Computed values

According to r2SCAN+rVV10, a Cu_i^× center in hexagonal La3CoGaS7 [P63] (24-atom supercell, elemental reference states) (remark: doubtful: it includes the strain energy of another functional's geometry) has a formation energy of 0.33 eV. According to HSE06 hybrid DFT, a neutral vanadium antisite on the In site in cubic NbV4In [F-43m] (24-atom supercell, elemental reference states) (remark: doubtful: it includes the strain energy of another functional's geometry) has a formation energy of 0.10 eV. At the PET-MAD-S 1.6 (machine-learned potential) level, a V_Ti^× center (site 2 of 2) in tetragonal Ti5TaSb2 [P-4m2] (32-atom supercell, elemental reference states) shows a formation energy of 1.88 eV. According to DFT (PBEsol), a V_Sn^× center in monoclinic ordered Sn0.25Si0.75 [Cm] (in the tin-rich limit, using a cell of 40 atoms) has a formation energy of 1.82 eV.